Calculated properties

| formula | theory | remark | result |
|---|---|---|---|
| Zn(0001) on CaO(001) (rock salt structure) | r2SCAN+rVV10 | this method failed a lab check: a work of adhesion's change between two substrates | interfacial work of separation 0.760 J/m^2; Wad (capped at 2γ_metal) 0.763 J/m^2; wetting angle 71.2 degrees |
| VRh3(110)/BAsO4(100) junction | r2SCAN+rVV10 | this method failed a lab check: work of separation | interfacial work of separation 2.27 J/m^2 |
| LiRhO2(0001)/MgS(100) junction | r2SCAN+rVV10 | - | interfacial work of separation 0.537 J/m^2; smallest cross-interface atomic separation 2.05 Å; interface dipole -1.38 eV |
| Ca3SiO(100)/trigonal Si3N4(10-10) junction | r2SCAN+rVV10 | - | interfacial work of separation 2.38 J/m^2; smallest cross-interface atomic separation 2.28 Å; interface dipole -2.02 eV |
| Nb2B3(010)/TiN(100) junction | r2SCAN+rVV10 | - | interfacial work of separation 2.35 J/m^2; smallest cross-interface atomic separation 2.29 Å; contact potential difference 1.40 eV |
| P63/mmc AlTi4N3(0001) on F-43m BeSe(110) | r2SCAN+rVV10 | this method failed a lab check: work of separation | interfacial work of separation 2.25 J/m^2 |
| MnO2(110)/hexagonal MoS2(0001) junction | r2SCAN+rVV10 | - | interfacial work of separation 0.446 J/m^2; smallest cross-interface atomic separation 2.96 Å; interface dipole 1.68 eV |
| CaMg2Sb2(10-11)/CaAgAs(10-10) junction | r2SCAN+rVV10 | - | interfacial work of separation 1.04 J/m^2; smallest cross-interface atomic separation 2.54 Å; interface dipole -0.822 eV |
| InSiTe3(0001)/CaZn2P2(0001) junction | r2SCAN+rVV10 | - | interfacial work of separation 0.500 J/m^2; smallest cross-interface atomic separation 2.88 Å; interface dipole -0.148 eV |
| CoAl(110)/Ti5Se4(100) junction | r2SCAN+rVV10 | - | interfacial work of separation 1.42 J/m^2; smallest cross-interface atomic separation 2.23 Å; contact potential difference 1.51 eV |
| WC(11-20)/fcc Co(100) junction, lattice match 4 | r2SCAN+rVV10 | - | interfacial work of separation 4.56 J/m^2; smallest cross-interface atomic separation 1.98 Å; contact potential difference 0.322 eV |
| ZrS3(001)/rhombohedral InSe(0001) junction | r2SCAN+rVV10 | - | interfacial work of separation 0.290 J/m^2; smallest cross-interface atomic separation 3.64 Å; interface dipole -0.0302 eV |
| RbTbSe2(0001)/CuInSe2(110) junction | r2SCAN+rVV10 | - | interfacial work of separation 0.323 J/m^2; smallest cross-interface atomic separation 3.34 Å; interface dipole -3.00 eV |
| AgCl(100)/SrSnO3(010) junction | r2SCAN+rVV10 | - | interfacial work of separation 1.33 J/m^2; smallest cross-interface atomic separation 2.34 Å; interface dipole 0.473 eV |
| interface between W(110) and LiCl(001) | r2SCAN+rVV10 | this method failed a lab check: a work of adhesion's change between two substrates | interfacial work of separation 0.460 J/m^2; Wad (capped at 2γ_metal) 0.464 J/m^2; wetting angle 152 degrees |
| CaF2(111)/Na2O(111) junction, lattice match 2 | r2SCAN+rVV10 | - | interfacial work of separation 0.224 J/m^2; smallest cross-interface atomic separation 2.29 Å; interface dipole 0.151 eV |
| I41/amd YVO4(100) on Fm-3m GeTe(111) | r2SCAN+rVV10 | - | interfacial work of separation 0.300 J/m^2; smallest cross-interface atomic separation 2.06 Å; interface dipole -0.124 eV |
| La3TaO7(110)/MgBr2(0001) junction | r2SCAN+rVV10 | - | interfacial work of separation 0.455 J/m^2; smallest cross-interface atomic separation 1.90 Å; interface dipole -1.78 eV |
| Al(110)/Nb2C(011) junction, lattice match 2 | r2SCAN+rVV10 | - | interfacial work of separation 2.97 J/m^2; smallest cross-interface atomic separation 2.01 Å; contact potential difference 0.0985 eV |
| MgO(100)/GaSb(110) junction | r2SCAN+rVV10 | - | interfacial work of separation 0.274 J/m^2; smallest cross-interface atomic separation 3.25 Å; interface dipole -0.278 eV |
| t-HfO2(001)/MgV2O6(10-1) junction | r2SCAN+rVV10 | - | interfacial work of separation 0.733 J/m^2; smallest cross-interface atomic separation 2.06 Å; interface dipole 0.493 eV |
| CaCl2(110)/Si(100) junction | r2SCAN+rVV10 | - | interfacial work of separation 0.569 J/m^2; smallest cross-interface atomic separation 2.30 Å; interface dipole -0.233 eV |
| K2PtS2(001)/TaON(100) junction | r2SCAN+rVV10 | - | interfacial work of separation 0.622 J/m^2; smallest cross-interface atomic separation 2.62 Å; interface dipole -2.96 eV |
| interface between Pb(001) and WC-terminated W2C(110) | r2SCAN+rVV10 | - | interfacial work of separation 1.93 J/m^2; wetting angle 0 degrees; interlayer distance at the interface 1.78 Å |
| ScSe(100)/Cu3Sn(001) junction | r2SCAN+rVV10 | - | interfacial work of separation 1.26 J/m^2; smallest cross-interface atomic separation 2.69 Å; contact potential difference -1.69 eV |
| Nb(100)/rhombohedral Ga2O3(01-12) junction | r2SCAN+rVV10 | this method failed a lab check: work of separation | interfacial work of separation 2.81 J/m^2 |
| MgPdF6(11-20)/TeO3(11-20) junction, lattice match 4 | r2SCAN+rVV10 | - | interfacial work of separation 1.39 J/m^2; smallest cross-interface atomic separation 1.96 Å; interface dipole 0.575 eV |
| TaP(101)/Mg(10-10) junction, lattice match 3 | r2SCAN+rVV10 | - | interfacial work of separation 2.26 J/m^2; smallest cross-interface atomic separation 2.44 Å; contact potential difference 1.98 eV |
| BaZrO3(110)/BaSiO3(001) junction | r2SCAN+rVV10 | - | interfacial work of separation 0.780 J/m^2; smallest cross-interface atomic separation 2.27 Å; interface dipole 1.33 eV |
| NdZn(111)/LiRhO2(0001) junction | r2SCAN+rVV10 | this method failed a lab check: work of separation | interfacial work of separation 1.73 J/m^2 |
| MgMoN2(10-10)/Ag2SO4(001) junction, lattice match 2 | r2SCAN+rVV10 | - | interfacial work of separation 1.57 J/m^2; smallest cross-interface atomic separation 2.04 Å; interface dipole -0.831 eV |
| MgAl2O4(111)/Ca2SnO4(010) junction | r2SCAN+rVV10 | - | interfacial work of separation 2.85 J/m^2; smallest cross-interface atomic separation 1.69 Å; interface dipole -1.85 eV |